Within r²SCAN, an O atom (bonded to 1 In, 2 Ga and 1 Zn; 3.92 Å from the defect) at an O vacancy holding one H (charge +1; as H on metal; the missing O was bonded to 2 In and 1 Zn; nearest metals In at 2.1 Å, In at 2.1 Å, Zn at 2.7 Å, Zn at 3.6 Å and Zn at 3.6 Å) in low-density amorphous InGaZnO4 (5.53 g/cm³) (remark: not checked against measurements; a learned potential made the glass; without the cell's charged background, about 0.2 eV higher per unit of positive charge; with the core hole its sign may differ) is found to have an initial-state O 1s binding-energy shift (relative to its element's mean in the defect-free film) of 0.12 eV and an initial-state O 1s binding-energy shift (relative to the same atom without the defect) of 0.18 eV.